Simulation summary

Within r2SCAN, Y2RhZn6 in P-3m1, no. 164 is found to have a lattice parameter a of 5.617 Å, a c-axis lattice parameter of 5.725 Å, a density ρ of 7.145 g/cm3, an average nearest-neighbor distance of 2.660 Å and a minimum atomic pair distance r_min of 2.563 Å.